[r²SCAN] HfO2 (polar orthorhombic, No. 29) doped with Al and W on 6.25% and 3.12% of the cation sites respectively, stress-free, one quasi-random Hf29Al2WO64 cell, uniform polarization reversal with oxygen crossing the cation planes, through Pbcm (remark: the same calculation in r2SCAN+rVV10 missed its lab check; real films switch at far lower fields): forward-switching intrinsic Ec, from the steepest gradient of the energy–polarization path = 17.4 MV/cm, Ec,int from the path's maximum slope, backward direction = 16.3 MV/cm
[HSE] monoclinic hafnium(IV) oxide [P21/c, No. 14], substitutional zirconium impurity at the hafnium site complexed with a substitutional titanium impurity at the hafnium site (ZrHf–TiHf), charge -2, spin 1, about C1 symmetry, nucleus: Hf with 7 O at 2.05 to 2.27 Å, 3.39 Å from the atom with the most spin: Voronoi spin population of the atom = 0.010 electrons, integrated d spin density inside the atomic PAW sphere = 0.009 electrons
[RPBE//r2SCAN+rVV10] initially bare Rh(100), after adsorbing 7.0 F per nm², removal of one surface atom as Rh(g), 1.15 nm² cell (remark: not checked against measurements; an upper bound): energy cost of removal at the easiest site found, with any ligands abstracted from the surface = 5.40 eV
[r2SCAN+rVV10] clean hexagonal La2O3(0001) after uptake of 11.6 HF/nm², 1.20 nm² cell (remark: a rebuilt layer, which a real surface needn't reach): mean Bader charge before modification of surface La bonded to 3 F of the added atoms = 2.08 e, average Bader charge on surface La atoms with 3 added F, after surface modification = 2.18 e, ⟨d(La–O)⟩ of the intact back bonds before modification for surface La bonded to 3 of the added F atoms = 2.449 Å, average backbond length to O after the modification for surface La bound to 3 of the added F (intact backbonds only) = 2.456 Å
[DD-r2SCAN] GaP (gallium monophosphide), substitutional mercury impurity at the gallium site (HgGa), in its lowest form at each charge (remark: not checked against measurements): relaxation volume of the defect with charge 0 = 8.4 Å3, rate of change of formation energy with (001) in-plane biaxial tensile strain at charge 0 = -54 meV/%, strain derivative of the defect formation energy for uniaxial stress along [110] (tensile strain positive), charge state 0, minimum over defect orientations = -50 meV/%, strain derivative of the defect formation energy for uniaxial stress along [110] (tensile strain positive), charge state 0, maximum over defect orientations = -3 meV/%
[rev-vdW-DF2] reaction Co(tmeda)Cl2* + O* → Co(CH3N(CH3)CH2CHN(CH3)CH3)Cl2* + OH* on Co(0001), tmeda: tetramethylethylenediamine (remark: this method missed its lab check; a bond is so stretched that an adsorbate may be little more than its pieces; the barrier may be far too high, as the path may not begin at the reactant's lowest pose; further bonds break past the saddle): energy barrier measured from the isolated adsorbed reactants = 2.70 eV
[r²SCAN] CdTe (F-43m) with Li replacing 6.25% of the Cd atoms (9.0×10²⁰ cm⁻³), periodic array of neutral dopants, at the undoped r2SCAN+rVV10 lattice, no spin-orbit coupling (remark: not checked against measurements): Fermi energy below the valence band edge for jellium doping of the pure host to the same hole density = 0.196 eV
[r²SCAN] InGaZnO4 (amorphous), 16 O atoms (those within 4 Å of the defect) at an O vacancy with one H 2.2 Å away (charge -1; as H on metal; the missing O was bonded to 1 In, 1 Ga and 1 Zn; the metals nearest to the vacant site are In at 1.6 Å, Ga at 1.7 Å, Zn at 2.5 Å, Zn at 2.7 Å and Ga at 3.7 Å) (remark: not checked against measurements; a learned potential made the glass; metals trap two of the electrons, and in HSE06 such forms are almost never as stable as charge +1; without the cell's charged background, about 0.2 eV higher per unit of positive charge): average initial-state O 1s BE shift vs. the same atoms in the defect-free cell = -0.18 eV
[ωB97X-D3(BJ)] intermediate in the gas-phase formation of Ni(CH3)Cl and In(CH3)2Cl from NiCl2 and In(CH3)3 via ligand exchange, triplet, with both the old and the new bonds: distance between the In and Cl atoms that become bonded in the reaction = 2.58 Å, Mayer bond order (MBO) of the In–Cl bond created during the reaction = 0.36
[LAK on r2SCAN geometries] a-InZnO (In:Zn = 2:1), In atom (bonded to 5 O; 2.66 Å from the defect) at interstitial H (charge +1; as a hydroxyl; nearest metals Zn at 2.5 Å, In at 2.6 Å, In at 2.7 Å, In at 3.1 Å and Zn at 3.1 Å) (remark: such values missed their lab check, which had only other elements; a learned potential made the glass; includes a lasting rearrangement of the glass): quadrupole coupling constant C_Q of ¹¹⁵In = 210 MHz
[binary-encounter-Bethe (BEB) theory on G0W0 levels//ωB97X-D3(BJ)] gaseous HfCl3(OEt), name: trichloro(ethoxo)hafnium (remark: not checked against measurements): maximum of the total ionization cross section σ_ion(E) for electron collisions = 21.3 Å², electron energy at which the ionization cross section peaks = 73 eV
[RPBE//rev-vdW-DF2] CHCHNH adsorbed on the Al-terminated Ni2Al3(10-11) surface (remark: the same calculation in rev-vdW-DF2 missed its lab check): E_f [CH4(g)/NH3(g)/H2(g) reference] = 1.70 eV
[r2SCAN with half a core hole] amorphous In-Ga-Zn-O (In:Ga:Zn = 1:4:1), O atom (neighbours Ga at 1.86 Å (which has 4 O), Ga at 1.87 Å (4 O), In at 2.18 Å (5 O)), defect-free, quenched sample 3, 1 eV broadening, energy scale calibrated to ZnO's measured peak (remark: such values missed their lab check; a learned potential made the glass): O K-edge onset energy (σ = 0.25 Mb) = 532.81 eV, O K-edge XAS centroid (528–548 eV) = 539.14 eV, O K-edge XAS peak position (1st of 3 peaks) = 536.4 eV, O K-edge photoabsorption peak location (no. 2 of 3) = 538.4 eV, O K-edge photoabsorption peak location (no. 3 of 3) = 546.9 eV
[r²SCAN] monoclinic gallium sesquioxide, substitutional tellurium impurity at the oxygen site (TeO), charge +2, on the O site with 3 Ga at 1.84 to 1.94 Å: Q_O (Bader, single atom at r = 2.0 Å from the defect centre) = -1.20 e, Q_Ga (Bader, single atom at r = 2.5 Å from the defect centre) = 1.81 e, Q_Ga (Bader, single atom at r = 2.6 Å from the defect centre) = 1.81 e, Q_Ga (Bader, single atom at r = 2.7 Å from the defect centre) = 1.88 e, Q_O (Bader, single atom at r = 2.8 Å from the defect centre) = -1.29 e, Q_O (Bader, single atom at r = 2.9 Å from the defect centre) = -1.30 e
[rev-vdW-DF2] parallel bilayer of Bi2Se3 in AbCaB CaBcA stacking, sites lettered from the bottom, anions in capitals (remark: not checked against measurements): VBM energy with the top-side vacuum level set to zero = -5.790 eV, conduction-band minimum (CBM) measured from the upper-surface vacuum level = -5.285 eV
[r²SCAN] hexagonal NbSi2 (niobium disilicide) [P6222, No. 180], interstitial indium (In_i) diffusion: m_In, lowest-energy state = 0 μ_B, ΔV_rel (ground state) = 26.7 Å3, d_min(In-Si) in the lowest-energy configuration = 2.66 Å, d_min(In-Nb) in the lowest-energy configuration = 2.73 Å